Calculated properties

At the r²SCAN level, Si: silicon with 4 H added, structure fcde6e shows an energy from the start of -3.21 eV.